First-principles data

Y3VO6 (Cmc2_1) / r2SCAN+U / electron band mass 24.00 m₀